First-principles data

* a-In–Ga–Zn–O with cation ratio In:Ga:Zn = 1:4:1, Ga atom (neighbours O at 1.78, 1.84 and 1.95 Å; nearest metal Zn at 2.56 Å; 1.5 Å from the defect) with the most spin in its sphere at an O vacancy with one H 3.7 Å away (charge 0; as H on metal; the missing O was bonded to 3 Ga; the metals nearest to the vacant site are Ga at 1.5 Å, Zn at 2.1 Å, Ga at 2.6 Å, Ga at 3.1 Å and In at 4.0 Å): DFT (r2SCAN) (remark: not checked against measurements; a learned potential made the glass; this method's Ga and In couplings were 30 to 70% too small in two measured radicals; the isotropic part lacks core polarization; this form is never the stable one in HSE06) ⁶⁹Ga Fermi-contact hyperfine constant 1214 MHz, principal ⁶⁹Ga hyperfine coupling constant of smallest magnitude 1140 MHz, intermediate-magnitude ⁶⁹Ga A-tensor principal component 1149 MHz, ⁶⁹Ga hyperfine principal value (largest in magnitude) 1352 MHz
* amorphous Ga-Zn oxide (Ga:Zn = 2:1), Ga atom (neighbours O at 1.79, 1.83 and 1.89 Å; H at 1.66 Å; nearest metal Zn at 3.05 Å; 1.66 Å from the defect) at an O vacancy holding one H (charge 0; as H on metal; the missing O was bonded to 3 Ga; nearest metals Ga at 1.7 Å, Ga at 2.0 Å, Ga at 2.0 Å, Zn at 3.5 Å and Ga at 3.5 Å): DFT (r2SCAN) (remark: not checked against measurements; a learned potential made the glass; this method's Ga and In couplings were 30 to 70% too small in two measured radicals; the isotropic part lacks core polarization; this form is never the stable one in HSE06) ⁶⁹Ga Fermi-contact hyperfine constant 541 MHz, principal ⁶⁹Ga hyperfine coupling constant of smallest magnitude 505 MHz, intermediate-magnitude ⁶⁹Ga A-tensor principal component 509 MHz, ⁶⁹Ga hyperfine principal value (largest in magnitude) 609 MHz